With ωB97X-D3(BJ), we obtain for gaseous SnS (name: tin monosulfide) a distance between the tin and sulfur atoms of 2.181 Å.

With ωB97X-D3(BJ), we obtain for gaseous SnS⁻ (doublet, anion of: tin monosulfide) a distance between the tin and sulfur atoms of 2.277 Å.